[the study of doping limits (r²SCAN, against HSE06's band edges)] Cu2GaInTe4 [I-4]: n-type doping limit below the conduction band minimum = 0.424 eV, p-type pinning energy relative to the VBM = -0.30 eV
[r²SCANh] Ba7CaO32Sn12 [Cm]: theoretical band gap = 3.68 eV
[r2SCAN] CuSeY2 [Cmcm]: D_calc = 5.78 g/cm3, E_compound − E_competing phases = 13 meV/atom, cohesive energy of the solid = 4.81 eV per atom, density of states at the Fermi level = 0.52 per eV per atom
[r2SCAN] In16SbTi47 [Cm]: shear modulus G = 37 GPa, elastic modulus (E) = 99 GPa
[HSE06] Al3CdCr4Mg4S16 [P2/m] (remark: the magnetic order is undecided): magnetic moment per atom = 0.00 μ_B/atom
[r2SCAN] NPtTi3 [R-3c]: magnetic moment per atom = 0.00 μ_B/atom
[RPBE] Re3Co [P63/mmc], (0001) surface: RPBE ΔE_ads(*O) = -1.06 eV, adsorption energy of CO calculated with the RPBE functional = -1.69 eV, difference in adsorption energy (O minus CO) calculated with the RPBE functional = 0.62 eV
[r2SCAN] Ge2Mn [I4/mcm]: compression modulus = 89 GPa
[HSE06] HfNa2O6Te [R-3]: theoretical band gap = 4.97 eV
[HSE06] Be2GeP4Si [I-4]: theoretical minimum direct band gap = 1.94 eV
[r2SCAN] AsCV2 MAX phase: volume = 11.8 Å³/atom
[r2SCAN] O6RhSrTe [P312]: D_calc = 5.42 g/cm3, E_compound − E_competing phases = 9 meV/atom, cohesive energy of the solid = 4.57 eV per atom
[r²SCAN+rVV10] Bi3S6Sb(001) [P2_1/m]: γ_surf = 0.32 J m-2
[r2SCAN] Sc7SbS5 [Cmcm]: D_calc = 4.00 g/cm3, E_compound − E_competing phases = 17 meV/atom, cohesive energy of the solid = 5.32 eV per atom, density of states at the Fermi level = 0.64 per eV per atom
[r2SCAN] AgK2Se4V [Fddd]: high-frequency dielectric constant ε∞ (r2SCAN) = 5.49
[r²SCAN, Reuss's bound at 300 K] GeHf3N [Cmcm]: r2SCAN-calculated K_Reuss at 300 K = 174.3 GPa
[the study of adsorption in HSE06 (starting from r²SCAN's structures)] As3Ca2Pt7Ti(001) [I-4m2], slab: large: HSE06 adsorption energy of CO = -2.082 eV
[HSE06] Ce3O16Zr5 [C222]: theoretical minimum direct band gap = 3.55 eV, theoretical SOC-corrected band gap = 3.39 eV
[r²SCAN+U] CrCuO6Te [P4_2nm]: maximum local magnetic moment = 2.25 μ_B, magnetisation μ0M = 0.13 T, spin polarization ratio at the Fermi energy (absolute value) = 100 %, energy by which FM order is favored over the best competing order = -72 meV per magnetic atom
[r²SCAN+rVV10] La2O4Sr [Fd-3m]: electron effective mass m* = 0.52 m_e
[r2SCAN] CrIr4V3(111) [Cmmm]: γ_surf = 2.80 J m-2
[HSE06+D3] BrCu2Se [I-42d]: maximum local magnetic moment = 0.25 μ_B, magnetisation μ0M = 0.13 T
[the study of doping limits (r²SCAN+rVV10, against HSE06's band edges)] ordered Mg0.2Hg0.8Te [Cmc2_1]: n-type doping limit below the conduction band minimum = -0.34 eV, p-type pinning energy relative to the VBM = -0.22 eV
[r2SCAN] HfNiBi [Pmma]: enthalpy of formation = -0.40 eV per atom